formula & symmetry & system & functional & remark & result \\
\hline
diamond cubic Si & Fd$\bar{3}$m & B in an interstitial position, net spin 0 μB at charge +1 and 1 μB at charge 0 & DFT (r2SCAN) & one charge is never the lowest (negative U); from an extrapolated curve; such barriers missed their lab check, and real ones can be far lower & classical thermal barrier for electron capture from the 1D configuration-coordinate model, starting charge state +1 0.17 eV; Marcus barrier for electron capture in charge state +1 0.11 eV; Marcus hole-capture barrier, q = 0 0.00 eV \\
α-Al$_2$O$_3$ & - & Hf substitutional on Al, net spin 1 μB at charge 0 and 0 μB at charge -1 & hybrid DFT (HSE06) & one vibration describes it poorly; such barriers missed their lab check, and real ones can be far lower & classical thermal barrier for electron capture from the 1D configuration-coordinate model, starting charge state 0 0.54 eV \\
monoclinic HfO2 & P21/c & As on O's site, on the O site with 4 Hf neighbours at a mean 2.20 Å, net spin 0 μB at charge +5 and 1 μB at charge +4, in a metastable form at charge +5 & HISS & it has rearranged away from the named sites; one charge is never the lowest (negative U); an unsure charge correction; the host also self-traps holes; such barriers missed their lab check, and real ones can be far lower & classical hole-capture energy barrier from the crossing of the configuration-coordinate curves, initial charge +4 0.02 eV; Marcus hole-capture barrier, q = +4 0.02 eV \\
monoclinic indium gallium zinc oxide (InGaZnO$_4$) & P2/m & H in an interstitial position complexed with a Ga vacancy, with its cations ordered, net spin 1 μB at charge +1 and 0 μB at charge 0 & DFT (r2SCAN) & one charge is never the lowest (negative U); the spin is unsure; from an extrapolated curve; such barriers missed their lab check, and real ones can be far lower & classical thermal barrier for electron capture from the 1D configuration-coordinate model, starting charge state +1 0.00 eV; Marcus barrier for electron capture in charge state +1 0.04 eV; classical hole-capture energy barrier from the crossing of the configuration-coordinate curves, initial charge 0 0.02 eV; Marcus hole-capture barrier, q = 0 0.06 eV \\
alpha-quartz O$_2$Si & - & As substitutional on O, net spin 1 μB at charge +2 and 0 μB at charge +1, in a metastable form at charge +1 & hybrid DFT (HSE06) & it has rearranged away from the named sites; a lower state was found; such barriers missed their lab check, and real ones can be far lower & classical hole-capture energy barrier from the crossing of the configuration-coordinate curves, initial charge +1 1.42 eV; Marcus hole-capture barrier, q = +1 1.27 eV \\
monoclinic ZrO2 & P21/c & interstitial F, net spin 1 μB at charge 0 and 0 μB at charge -1, in a metastable form at charge 0 & DFT (r2SCAN) & the host also self-traps holes; from an extrapolated curve; such barriers missed their lab check, and real ones can be far lower & classical hole-capture energy barrier from the crossing of the configuration-coordinate curves, initial charge -1 0.08 eV; Marcus hole-capture barrier, q = -1 0.10 eV \\
wurtzite GaN & - & Si substitutional on N, net spin 1 μB at charge +2 and 2 μB at charge +1, in a metastable form at charge +2 & hybrid DFT (HSE06) & one charge is never the lowest (negative U); the same atoms are lower as another defect; the carrier changes its orbital on the way; from an extrapolated curve; such barriers missed their lab check, and real ones can be far lower & classical hole-capture energy barrier from the crossing of the configuration-coordinate curves, initial charge +1 0.00 eV \\
β-N$_4$Si$_3$ & - & native N interstitial, net spin 1 μB at charge -2 and 0 μB at charge -3, in a metastable form at charge -2 & HISS & one charge is never the lowest (negative U); an unsure charge correction; such barriers missed their lab check, and real ones can be far lower & classical thermal barrier for electron capture from the 1D configuration-coordinate model, starting charge state -2 2.09 eV; Marcus barrier for electron capture in charge state -2 2.19 eV; Marcus hole-capture barrier, q = -3 0.59 eV \\
4H-CSi & - & S substitutional on Si, on the quasi-cubic site of Si, net spin 1 μB at charge +1 and 0 μB at charge 0 & HISS & the same atoms are lower as another defect; from an extrapolated curve; such barriers missed their lab check, and real ones can be far lower & classical thermal barrier for electron capture from the 1D configuration-coordinate model, starting charge state +1 0.26 eV \\
bixbyite In2O3 & Ia-3 & Li on In's site, on the In site with 6 O neighbours at a mean 2.19 Å, net spin 1 μB at charge -1 and 0 μB at charge -2 & hybrid DFT (HSE06) & one charge is never the lowest (negative U); the carrier changes its orbital on the way; the host also self-traps holes; from an extrapolated curve; such barriers missed their lab check, and real ones can be far lower & classical hole-capture energy barrier from the crossing of the configuration-coordinate curves, initial charge -2 0.05 eV \\